Computed values

Compound	Case	Theory	Remark	Result
Si(110)/SiO2 interface	Si dangling bond (backed by three Si, a centre of the Pb family) with added OH near the interface, 0.8 Å into the Si from interface 2	HISS	one site in one model; the site was built around H, so may be tight; a lower structure may be missing; not checked against measurements	passivation reaction energy (negative if exothermic) exchanging atoms with O2 molecules and H2 molecules (Fermi level at mid-gap of Si) -4.16 eV; passivation reaction energy (negative if exothermic) from H2O, releasing 1/2 H2 (Fermi level at mid-gap of Si) -1.40 eV
threefold-coordinated Si (three Si neighbours) with added OH, close to the interface of HfSiO4 on Si(001)	0.6 Å into the Si from interface 2, the lower (001) face of Si against HfSiO4	HSE06	one site in one model; the site was built around H, so may be tight; a lower structure may be missing; its depth differs with its charge; not checked against measurements	passivation reaction energy (negative if exothermic) exchanging atoms with O2 molecules and H2 molecules (Fermi level at mid-gap of Si) -4.32 eV; passivation reaction energy (negative if exothermic) from H2O, releasing 1/2 H2 (Fermi level at mid-gap of Si) -1.71 eV
a Ge dangling bond (backed by two Ge and one O) with added OH near the interface of Al2O3 on Ge(001)	0.2 Å into the Ge from interface 2, the lower (001) face of Ge against Al2O3	HSE06	one site in one model; the site was built around H, so may be tight; a lower structure may be missing; the passivant also bonds to other atoms; not checked against measurements	passivation reaction energy (negative if exothermic) exchanging atoms with O2 molecules and H2 molecules (Fermi level at mid-gap of Ge) -2.76 eV; passivation reaction energy (negative if exothermic) from H2O, releasing 1/2 H2 (Fermi level at mid-gap of Ge) -0.15 eV